Calculated properties

## orthorhombic SrAs2 (Imma)
r2SCAN+rVV10 results
formation energy per atom: -0.83 eV atom⁻¹

## orthorhombic Bi4PtPdSr2 (Amm2)
r2SCAN+rVV10 results
formation energy per atom: -0.63 eV atom⁻¹

## C18H8N2 (P21/c)
r2SCAN+rVV10 results
formation energy per atom: 0.35 eV atom⁻¹

## orthorhombic HfDy2S5 (Pnma)
r²SCAN results
formation energy per atom: -2.18 eV atom⁻¹